DFT results

1. Cs2CaCl2IBr (Cmcm): revTPSS (remark: doubtful: it includes the strain energy of another functional's geometry) ΔEf -2.13 eV atom⁻¹
2. CsRb2Ag3As2 (R-3m): r2SCAN ΔEf -0.46 eV atom⁻¹
3. AgGaSeSO8 (Cm): r2SCAN ΔEf -1.19 eV atom⁻¹
4. Co3Ni2AgAl15 (Cm): SOGGA11 (remark: doubtful: it includes the strain energy of another functional's geometry) ΔEf -0.17 eV atom⁻¹
5. Ti6V6Cr2Cu (Fmmm): r2SCAN (remark: doubtful) ΔEf 0.03 eV atom⁻¹
6. ZnGeSbP (I212121): r2SCAN ΔEf -0.10 eV atom⁻¹
7. Ni2Pt2Al5Si3 (Fmm2): PBEsol ΔEf -0.66 eV atom⁻¹
8. Y4AgIn (P4/mmm): HSE06 (remark: doubtful: it includes the strain energy of another functional's geometry) ΔEf -0.30 eV atom⁻¹
9. GeCr2VSeS5 (P1): r2SCAN (remark: doubtful: it includes the strain energy of another functional's geometry) ΔEf -0.79 eV atom⁻¹
10. Ag2GeS3 (Cmc21): HSE06 ΔEf -0.31 eV atom⁻¹ [measured: formation enthalpy = -198 kJ/mol (298 K, EMF)]
11. LaTiO3 (C2/m): MACE-MPA-0 (machine-learned potential) ΔEf -3.33 eV atom⁻¹
12. Sr3Al3Ge2NbO14 (P321): MS-B86bl ΔEf -2.64 eV atom⁻¹
13. Au4Cu3 (I4/mmm): PET-OMat-S (machine-learned potential) ΔEf -0.04 eV atom⁻¹
14. Pt5PdZn4 (P4/mmm): PBEsol ΔEf -0.46 eV atom⁻¹
15. Sr2Mg6Zn3 (P-62m): WC (remark: doubtful: it includes the strain energy of another functional's geometry) ΔEf -0.04 eV atom⁻¹
16. MgSn4Se5 (C2/m): SevenNet-l3i5 (machine-learned potential) ΔEf -0.57 eV atom⁻¹
17. Cs2CeI6 (P-3m1): r2SCAN ΔEf -1.75 eV atom⁻¹
18. CaHfV2O8 (I-4m2): r2SCAN ΔEf -3.11 eV atom⁻¹
19. Ti4V2C3N3 (P3m1): r2SCAN ΔEf -1.33 eV atom⁻¹
20. La2Cu5PdAl (Cm): r2SCAN ΔEf -0.27 eV atom⁻¹
21. SnSiCo6Ge4 (P6/mmm): PBEsol ΔEf -0.29 eV atom⁻¹
22. Pd5S2 (C2/c): PET-OMAD-S (machine-learned potential) ΔEf -0.27 eV atom⁻¹
23. BaCaCdAs2 (Cmc21): PET-OMat-S (machine-learned potential) ΔEf -0.97 eV atom⁻¹
24. Pb2AlBiO6 (Fm-3m): r2SCAN ΔEf -1.60 eV atom⁻¹
25. Mg2CdHgSe4 (Cm): HSE06 ΔEf -0.97 eV atom⁻¹
26. HfZr3Ni4Ge4 (Pm): PBEsol ΔEf -0.85 eV atom⁻¹
27. Ba3In2Bi4 (C2/m): AM05 (remark: doubtful: it includes the strain energy of another functional's geometry) ΔEf -0.69 eV atom⁻¹
28. Sc5RhIn4 (P4/mmm): LDA (remark: doubtful: it includes the strain energy of another functional's geometry) ΔEf -0.62 eV atom⁻¹
29. Zr3Ir2RhIn3 (P-62m): PET-MAD-S 1.6 (machine-learned potential) ΔEf -0.75 eV atom⁻¹
30. ZnAlGaSe2S2 (P222): PBEsol ΔEf -0.78 eV atom⁻¹
31. Zr7TaCo2Ni2 (Cmm2): MACE-MPA-0 (machine-learned potential) ΔEf -0.28 eV atom⁻¹
32. Sr5N2S2 (C2/m): r2SCAN ΔEf -1.42 eV atom⁻¹